DFT results

La4Se7S [P1] was studied in r²SCAN+rVV10, where its calculated E_g equals 0.32 eV.
KMgRuCl6 [P312] was studied in DFT-HSE06, where its calculated E_g equals 2.16 eV.
Within DFT-r2SCAN, Ti₃TaSn₂C₂ [P3m1, #156] is found to have a calculated E_g of 0.00 eV.
Rb2KRuOF5 [I4mm] was studied in DFT-HSE06, where its calculated E_g equals 3.31 eV.
Within DFT-HSE06, Sr₂CrTaO₆ [Fm-3m, #225] is found to have a calculated E_g of 3.80 eV.
Within DFT-r2SCAN, V2Co2Ir2ZnAl [P-4m2] is found to have a calculated E_g of 0.00 eV.
MgSc₄Se₅ [I4/m, #87] was studied in DFT-HSE06, where its calculated E_g equals 0.00 eV.
TlCuPaSe₃ [Cmcm, #63] was studied in DFT-HSE06, where its calculated E_g equals 2.18 eV.
Within DFT-HSE06, Rb2AgYCl6 [P21/c] is found to have a calculated E_g of 5.29 eV.
Within DFT-HSE06, Sm₂SCl₄ [C2/c, #15] (remark: 4f levels left out) is found to have a calculated E_g of 4.59 eV.
K₃HgO [P2₁/m, #11] was studied in r²SCAN+rVV10, where its calculated E_g equals 0.00 eV.
Tl6SBr4 [P4/mnc] was studied in DFT-HSE06, where its calculated E_g equals 2.08 eV.